Calculated properties

| crystal | system | functional | remark | result |
|---|---|---|---|---|
| the reaction AlCl2* + NiCl2* → AlCl3* + NiCl* on Al-terminated NiAl(100) | - | harmonic transition-state theory on r2SCAN+rVV10//rev-vdW-DF2 | the same calculation in rev-vdW-DF2 missed its lab check on barriers; the saddle has no imaginary mode on a rigid slab; the saddle is only one stage's, and another may be higher; DFT didn't follow the whole path | lg(k<sub>f</sub>/s⁻¹) at 200 °C, site-normalised, unit coverages 9.9; lg(k<sub>f</sub>/s⁻¹) at 300 °C, site-normalised, unit coverages 10.4; lg(k<sub>f</sub>/s⁻¹) at 400 °C, site-normalised, unit coverages 10.7; log10 of the reverse rate coefficient in s⁻¹ per surface site at 300 °C, for unit coverages of the reacting species 9.7 |
| the reaction HfF2* + H* → HfF* + HF* on Si-terminated HfSi(210) (axes b < c < a) | - | harmonic transition-state theory on optB88-vdW//rev-vdW-DF2 | the same calculation in rev-vdW-DF2 missed its lab check on barriers | lg(k<sub>f</sub>/s⁻¹) at 200 °C, site-normalised, unit coverages -13.7; lg(k<sub>f</sub>/s⁻¹) at 300 °C, site-normalised, unit coverages -8.8; lg(k<sub>f</sub>/s⁻¹) at 400 °C, site-normalised, unit coverages -5.3; log10 of the reverse rate coefficient in s⁻¹ per surface site at 300 °C, for unit coverages of the reacting species 11.1 |
| the reaction H2O* + F* → HF* + OH* on Ru(0001) precovered with 11.8 F per nm² | 1.02 nm² cell | harmonic transition-state theory on rev-vdW-DF2 | this method missed its lab check on clean surfaces' barriers | lg(k<sub>f</sub>/s⁻¹) at 200 °C, site-normalised, unit coverages 2.6; lg(k<sub>f</sub>/s⁻¹) at 300 °C, site-normalised, unit coverages 4.4; lg(k<sub>f</sub>/s⁻¹) at 400 °C, site-normalised, unit coverages 5.7 |
| AlCl3* dissociation to AlCl2* + Cl* at the (100) surface of rhodium | - | harmonic transition-state theory on optB88-vdW//rev-vdW-DF2 | the same calculation in rev-vdW-DF2 missed its lab check on barriers; it probably has a faster way to split | log10 of the rate constant of the forward reaction in s⁻¹ at 200 °C 11.8; log10 of the rate constant of the forward reaction in s⁻¹ at 300 °C 11.9; log10 of the rate constant of the forward reaction in s⁻¹ at 400 °C 12.1; log10 of the reverse rate coefficient in s⁻¹ per surface site at 300 °C, for unit coverages of the reacting species 8.4; log10 of the reactive sticking coefficient at 300 °C 0.0 |
| dissociation of adsorbed N<sub>2</sub>H<sub>4</sub> into adsorbed NH<sub>2</sub>NH and H on F-precovered Ir(111) (7.8 F atoms per nm²) | A = 1.03 nm² | harmonic transition-state theory on r2SCAN+rVV10//rev-vdW-DF2 | the same calculation in rev-vdW-DF2 missed its lab check on clean surfaces' barriers; the barrier may be too high, as the path starts above the reactants' lowest state | log10 of the rate constant of the forward reaction in s⁻¹ at 200 °C -5.5; log10 of the rate constant of the forward reaction in s⁻¹ at 300 °C -2.2; log10 of the rate constant of the forward reaction in s⁻¹ at 400 °C 0.1 |
| decomposition of Al(CH<sub>3</sub>)<sub>3</sub>* to Al(CH<sub>3</sub>)<sub>2</sub>* + CH<sub>3</sub>* on F-covered Al/Ir-terminated IrAl(110) at 9.8 F/nm² | A = 1.02 nm² | harmonic transition-state theory on optB88-vdW//rev-vdW-DF2 | the same calculation in rev-vdW-DF2 missed its lab check on clean surfaces' barriers; the surface itself rearranges; the layer rearranges into a higher form than its reference, and a lower one may exist; an adsorbed state may be short-lived; it may split as it lands; the layer has a lower arrangement that the search missed; the search may have missed a lower arrangement of the layer; may include a further rebuilding of the surface; an earlier saddle may be higher | log10 of the rate constant of the forward reaction in s⁻¹ at 200 °C 11.8; log10 of the rate constant of the forward reaction in s⁻¹ at 300 °C 12.0; log10 of the rate constant of the forward reaction in s⁻¹ at 400 °C 12.1 |
| the reaction Mo(CH2CHCH2)Cp(CO)* → MoCp(CO)* + CH2CHCH2* on Mo(321) | - | harmonic transition-state theory on optB88-vdW//rev-vdW-DF2 | the same calculation in rev-vdW-DF2 missed its lab check on barriers; an adsorbate's ring lies on the surface, and has nearly left its metal | log10 of the rate constant of the forward reaction in s⁻¹ at 200 °C 8.8; log10 of the rate constant of the forward reaction in s⁻¹ at 300 °C 9.6; log10 of the rate constant of the forward reaction in s⁻¹ at 400 °C 10.2 |
| reaction Al(CH3CH(CH2)CH3)* → Al* + CH3CH(CH2)CH3* on Al-terminated D023-ZrAl3(110) | - | harmonic transition-state theory on RPBE//rev-vdW-DF2 | - | log10 of the rate constant of the forward reaction in s⁻¹ at 200 °C 3.8; log10 of the rate constant of the forward reaction in s⁻¹ at 300 °C 5.3; log10 of the rate constant of the forward reaction in s⁻¹ at 400 °C 6.4; log10 of the reverse rate coefficient in s⁻¹ per surface site at 300 °C, for unit coverages of the reacting species 5.9 |
| reaction Cu(hfac)(cod)* → Cu(cod)* + hfac* on Al-terminated θ-CuAl2(001) precovered with 1.6 CH3CH(CH2)CH3 per nm² | 1.83 nm² cell, cod: 1,5-cyclooctadiene, hfac: hexafluoroacetylacetonate | harmonic transition-state theory on r2SCAN+rVV10//rev-vdW-DF2 | the same calculation in rev-vdW-DF2 missed its lab check on clean surfaces' barriers; the surface itself rearranges; an adsorbed state may be short-lived; it may split as it lands; the layer has a lower arrangement that the search missed; the layer rearranges into a lower form than its reference; no saddle was found on the path; may be too fast, as any rise to the separated fragments isn't counted | log10 of the rate constant of the forward reaction in s⁻¹ at 200 °C 10.9; log10 of the rate constant of the forward reaction in s⁻¹ at 300 °C 11.3; log10 of the rate constant of the forward reaction in s⁻¹ at 400 °C 11.7 |
| cleavage of SiH<sub>3</sub>CH<sub>3</sub>* into SiH<sub>2</sub>CH<sub>3</sub>* + H* on a CoSi<sub>2</sub>(111) slab terminated by Si and pre-covered by 0.7 iPr-dad per nm² | 1.49 nm² cell, iPr-dad: 1,4-diisopropyl-1,4-diazabutadiene | harmonic transition-state theory on rev-vdW-DF2 | this method missed its lab check on clean surfaces' barriers; DFT didn't follow the whole path; an earlier saddle may be higher | log10 of the rate constant of the forward reaction in s⁻¹ at 200 °C 11.2; log10 of the rate constant of the forward reaction in s⁻¹ at 300 °C 11.2; log10 of the rate constant of the forward reaction in s⁻¹ at 400 °C 11.2; log10 of the reverse rate coefficient in s⁻¹ per surface site at 300 °C, for unit coverages of the reacting species 4.5 |
| HCN* → CH* + N* on the Al-terminated Ni<sub>2</sub>Al<sub>3</sub>(10-11) surface | - | harmonic transition-state theory on r2SCAN+rVV10//rev-vdW-DF2 | the same calculation in rev-vdW-DF2 missed its lab check on barriers | log10 of the rate constant of the forward reaction in s⁻¹ at 200 °C -1.1; log10 of the rate constant of the forward reaction in s⁻¹ at 300 °C 1.4; log10 of the rate constant of the forward reaction in s⁻¹ at 400 °C 3.2; log10 of the reverse rate coefficient in s⁻¹ per surface site at 300 °C, for unit coverages of the reacting species -19.4; log10 of the reactive sticking coefficient at 300 °C 0.0 |
| reaction Al(CH3)2Cl* → Al(CH3)Cl* + CH3* on Al-terminated RuAl(100) precovered with 3.1 (Cp) per nm² | A = 1.61 nm² | harmonic transition-state theory on optB88-vdW//rev-vdW-DF2 | the same calculation in rev-vdW-DF2 missed its lab check on clean surfaces' barriers; the saddle has no imaginary mode on a rigid slab; may be too fast, as any rise to the separated fragments isn't counted | log10 of the rate constant of the forward reaction in s⁻¹ at 200 °C -0.7; log10 of the rate constant of the forward reaction in s⁻¹ at 300 °C 1.4; log10 of the rate constant of the forward reaction in s⁻¹ at 400 °C 2.9 |
| the reaction Ti(N(CH3)2)3(Cp)* → Ti(cyclo[CCHCHCHCH])(N(CH3)2)3* + H* on Si-terminated C54-TiSi2(111) precovered with 13.2 H per nm² | 1.82 nm² cell | harmonic transition-state theory on rev-vdW-DF2 | this method missed its lab check on clean surfaces' barriers; the surface itself rearranges; the layer rearranges into a lower form than its reference; the layer has a lower arrangement that the search missed; counts from the reactant's rearranged layer; the top may be too high, as its layer is in a higher form than the reactant's; the search may have missed a lower arrangement of the layer; may include a further rebuilding of the surface; may be too fast, as any rise to the separated fragments isn't counted | log10 of the rate constant of the forward reaction in s⁻¹ at 200 °C -0.4; log10 of the rate constant of the forward reaction in s⁻¹ at 300 °C 1.3; log10 of the rate constant of the forward reaction in s⁻¹ at 400 °C 2.6 |
| the reaction Ni(CH2CHCH2)(Cp)* → Ni(CH2CHCH)(Cp)* + H* on Ni/Si-terminated NiSi(111) precovered with 4.3 I per nm² | 1.16 nm² cell | harmonic transition-state theory on optB88-vdW//rev-vdW-DF2 | the same calculation in rev-vdW-DF2 missed its lab check on clean surfaces' barriers; the layer rearranges into a higher form than its reference, and a lower one may exist; may be too fast, as any rise to the separated fragments isn't counted | log10 of the rate constant of the forward reaction in s⁻¹ at 200 °C 3.9; log10 of the rate constant of the forward reaction in s⁻¹ at 300 °C 5.6; log10 of the rate constant of the forward reaction in s⁻¹ at 400 °C 6.9 |
| bond scission of adsorbed SiHF<sub>2</sub> that gives SiHF* and F* on platinum (111) | - | harmonic transition-state theory on RPBE//rev-vdW-DF2 | - | log10 of the rate constant of the forward reaction in s⁻¹ at 200 °C -6.7; log10 of the rate constant of the forward reaction in s⁻¹ at 300 °C -3.3; log10 of the rate constant of the forward reaction in s⁻¹ at 400 °C -1.0; log10 of the reverse rate coefficient in s⁻¹ per surface site at 300 °C, for unit coverages of the reacting species 10.1 |
| elementary step AlH(CH<sub>3</sub>)I* → AlH(CH<sub>3</sub>)* + I* on the Al/Cu-terminated η2-CuAl(001) surface, with cell axes ordered b < c < a | - | harmonic transition-state theory on RPBE//rev-vdW-DF2 | - | log10 of the rate constant of the forward reaction in s⁻¹ at 200 °C 10.5; log10 of the rate constant of the forward reaction in s⁻¹ at 300 °C 11.0; log10 of the rate constant of the forward reaction in s⁻¹ at 400 °C 11.3; log10 of the reverse rate coefficient in s⁻¹ per surface site at 300 °C, for unit coverages of the reacting species 9.3; log10 of the reactive sticking coefficient at 300 °C 0.0 |
| the reaction H2* → 2 H* on Si-terminated Mo5Si3(110) | - | harmonic transition-state theory on optB88-vdW//rev-vdW-DF2 | the same calculation in rev-vdW-DF2 missed its lab check on barriers; the path may rise further; probably too high; only an estimate, as no saddle converged | log10 of the rate constant of the forward reaction in s⁻¹ at 200 °C 10.5; log10 of the rate constant of the forward reaction in s⁻¹ at 300 °C 10.8; log10 of the rate constant of the forward reaction in s⁻¹ at 400 °C 11.0; log10 of the reverse rate coefficient in s⁻¹ per surface site at 300 °C, for unit coverages of the reacting species 6.0; log10 of the reactive sticking coefficient at 300 °C -0.5 |
| the reaction TaH2(NH2)Cp2* → TaH2Cp2* + NH2* on N-terminated ε-TaN(10-11) | - | harmonic transition-state theory on rev-vdW-DF2 | this method missed its lab check on barriers; the barrier may be too low, as DFT didn't follow the whole path | log10 of the rate constant of the forward reaction in s⁻¹ at 200 °C 2.4; log10 of the rate constant of the forward reaction in s⁻¹ at 300 °C 4.4; log10 of the rate constant of the forward reaction in s⁻¹ at 400 °C 5.8 |
| SiCl<sub>4</sub>* → SiCl<sub>3</sub>* + Cl* on Si-terminated Mo<sub>3</sub>Si(110) with 8.9 Si/nm² preadsorbed | A = 1.35 nm² | harmonic transition-state theory on RPBE//rev-vdW-DF2 | may be too fast, as any rise to the separated fragments isn't counted; the reactant is unbound in this method, so this means little | log10 of the rate constant of the forward reaction in s⁻¹ at 200 °C -2.9; log10 of the rate constant of the forward reaction in s⁻¹ at 300 °C -0.2; log10 of the rate constant of the forward reaction in s⁻¹ at 400 °C 1.6 |
| SiH<sub>3</sub>Cl* → SiH<sub>3</sub>* + Cl* over Si-terminated NiSi<sub>2</sub>(111) in the presence of 1.7 PF<sub>3</sub> per nm² | A = 1.15 nm² | harmonic transition-state theory on optB88-vdW//rev-vdW-DF2 | the same calculation in rev-vdW-DF2 missed its lab check on clean surfaces' barriers; only an estimate, as no saddle converged | log10 of the rate constant of the forward reaction in s⁻¹ at 200 °C 6.1; log10 of the rate constant of the forward reaction in s⁻¹ at 300 °C 7.0; log10 of the rate constant of the forward reaction in s⁻¹ at 400 °C 7.6 |
| SiH<sub>3</sub>CH<sub>3</sub>* splitting into CH<sub>3</sub>* and SiH<sub>3</sub>* on the (112) facet of tetragonal MoSi<sub>2</sub>, Si-terminated, with 8.1 Cl per nm² preadsorbed | A = 1.24 nm² | harmonic transition-state theory on r2SCAN+rVV10//rev-vdW-DF2 | the same calculation in rev-vdW-DF2 missed its lab check on clean surfaces' barriers; the surface itself rearranges; the layer has a lower arrangement that the search missed; the layer rearranges into a higher form than its reference, and a lower one may exist; may include a further rebuilding of the surface | log10 of the rate constant of the forward reaction in s⁻¹ at 200 °C -17.1; log10 of the rate constant of the forward reaction in s⁻¹ at 300 °C -12.2; log10 of the rate constant of the forward reaction in s⁻¹ at 400 °C -8.8 |
| the reaction cyclo[C(CH3)CH(SiI2)CHCHCH]* → cyclo[C(CH3)CH(SiI)CHCHCH]* + I* on Sc/Si-terminated ScSi(010) (axes c < a < b) | - | harmonic transition-state theory on r2SCAN+rVV10//rev-vdW-DF2 | the same calculation in rev-vdW-DF2 missed its lab check on barriers | log10 of the rate constant of the forward reaction in s⁻¹ at 200 °C 11.9; log10 of the rate constant of the forward reaction in s⁻¹ at 300 °C 12.1; log10 of the rate constant of the forward reaction in s⁻¹ at 400 °C 12.2 |